Calculated properties

* tantalum nitride (space group P6̄m2), diffusion of interstitial F: PBEsol on rescaled r2SCAN geometries (remark: not checked against measurements; a lower path may have been missed) Em (3D diffusion, without ZPE) 4.40 eV, ZPE-corrected 3D migration barrier (ZPE from r2SCAN) 4.36 eV